Simulation summary

At the r2SCAN+rVV10 level, Na2CdBr4 [Cmmm] shows an enthalpy of formation of -1.5 eV atom⁻¹.
According to vdW-DF3-opt2, YC [C2/m] has an enthalpy of formation of -0.3 eV atom⁻¹.
At the r2SCAN+rVV10 level, Sc4Mg4O3 [F-43m] shows an enthalpy of formation of -1.5 eV atom⁻¹.
At the HSE06 level, Cs2Tl8Al10HfGe9O40 [P1] shows an enthalpy of formation of -2.2 eV atom⁻¹.